Simulation summary

Calculations on a free-standing (112) film of 6 cation layers cut from anatase (I41/amd) TiO2 (bare) with HSE06 on r2SCAN+rVV10 geometries (remark: not checked against measurements; these methods wrongly put other TiO2 phases below rutile) yield a relative energy with respect to the bulk rutile phase (P42/mnm) of 172.8 meV per cation and a bulk energy difference ΔE (parent crystal minus P42/mnm rutile) of -91.7 meV per cation.